DFT results

We ran hybrid DFT (HSE06) on the calcium–hydrogen complex (Ca_Ga–Hᵢ) in monoclinic gallia (charge-state-specific ground-state geometry) (remark: not checked against measurements) and found that its relaxation volume (charge +1, Fermi level at the valence band top) is 14.1 Å³ and its relaxation volume (charge +1, Fermi level at the conduction band bottom) is 21.6 Å³.
When the lanthanum–oxygen complex (La_Al–Oᵢ) in corundum (aluminium oxide) (charge-state-specific ground-state geometry) is calculated with DFT (r2SCAN) (remark: not checked against measurements), the relaxation volume (charge +1, Fermi level at the valence band top) is 27.3 Å³ and the relaxation volume (charge +1, Fermi level at the conduction band bottom) is 35.3 Å³.
When the arsenic–cadmium complex (As_N–Cd_Ga) in wurtzite gallium(III) nitride (charge-state-specific ground-state geometry) is calculated with DD-r2SCAN (remark: the pair may not be bound; not checked against measurements), the relaxation volume (charge -1, Fermi level at the valence band top) is 24.9 Å³, the relaxation volume (charge -1, Fermi level at the conduction band bottom) is 18.8 Å³, the slope of the formation energy with tensile biaxial strain in the (001) plane (charge -1, Fermi level at the valence band top) is -511 meV/% and the slope of the formation energy with tensile strain under uniaxial stress along [100] (charge -1, Fermi level at the valence band top) is -172 meV/%.
When a tantalum dopant on a gallium site (Ta_Ga) in CuAu-I ordered InGaAs₂ [No. 115] (atomically ordered alloy, global-minimum geometry for each charge state q) is calculated with hybrid DFT (HSE06) (remark: not checked against measurements), the relaxation volume (charge +2, Fermi level at the valence band top) is 11.8 Å³, the relaxation volume (charge +2, Fermi level at the conduction band bottom) is 45.0 Å³, the slope of the formation energy with tensile biaxial strain in the (001) plane (charge +2, Fermi level at the valence band top) is -126 meV/% and the slope of the formation energy with tensile strain under uniaxial stress along [100] of the tetragonal cell (charge +2, Fermi level at the valence band top) is -61 meV/%.
When the calcium–magnesium complex (Ca_Al–Mg_Al) in w-aluminum nitride (charge-state-specific ground-state geometry) is calculated with DD-r2SCAN (remark: not checked against measurements), the relaxation volume (charge -1, Fermi level at the valence band top) is 16.7 Å³, the relaxation volume (charge -1, Fermi level at the conduction band bottom) is 9.7 Å³, the slope of the formation energy with tensile biaxial strain in the (001) plane (charge -1, Fermi level at the valence band top) is -537 meV/%, the slope of the formation energy with tensile strain under uniaxial stress along [100] (charge -1, Fermi level at the valence band top, minimum over orientations) is -192 meV/% and the slope of the formation energy with tensile strain under uniaxial stress along [100] (charge -1, Fermi level at the valence band top, maximum over orientations) is -191 meV/%.
When the fluorine–sulfur complex (F_O–S_O) in monoclinic hafnium dioxide [No. 14] (charge-state-specific ground-state geometry) is calculated with hybrid DFT (HSE06) (remark: not checked against measurements), the relaxation volume (charge +1, Fermi level at the valence band top) is 4.2 Å³, the relaxation volume (charge +1, Fermi level at the conduction band bottom) is 4.3 Å³, the slope of the formation energy with tensile biaxial strain in the (001) plane (charge +1, Fermi level at the valence band top) is -260 meV/% and the slope of the formation energy with tensile strain under uniaxial stress along [100] (charge +1, Fermi level at the valence band top) is 6 meV/%.
When the magnesium–scandium complex (Mg_Si–Sc_Si) in 4H-silicon carbide [No. 186] (charge-state-specific ground-state geometry) is calculated with DD-r2SCAN (remark: the spin is unsure; not checked against measurements), the relaxation volume (charge +1, Fermi level at the valence band top) is 16.8 Å³, the relaxation volume (charge +1, Fermi level at the conduction band bottom) is 17.3 Å³, the slope of the formation energy with tensile biaxial strain in the (001) plane (charge +1, Fermi level at the valence band top) is -554 meV/%, the slope of the formation energy with tensile strain under uniaxial stress along [100] (charge +1, Fermi level at the valence band top, minimum over orientations) is -224 meV/% and the slope of the formation energy with tensile strain under uniaxial stress along [100] (charge +1, Fermi level at the valence band top, maximum over orientations) is -220 meV/%.
When the carbon–sodium complex (C_Si–Naᵢ) in alpha-quartz silicon dioxide (charge-state-specific ground-state geometry) is calculated with hybrid DFT (HSE06) (remark: not checked against measurements), the relaxation volume (charge 0) is 6.9 Å³.